Simulation summary

LDA run on Ni3Sn4 (C2/m), at 1.5 GPa finished: computed energy gap = 0.0 eV [expt.: Ni3Sn4 (C2/m) at ambient pressure: band gap 0 eV (metallic, no gap)]
r²SCAN+D3(BJ) run on ReMo3S8 (Imm2, #44), -1% biaxial strain parallel to (010) finished: computed energy gap = 0.0 eV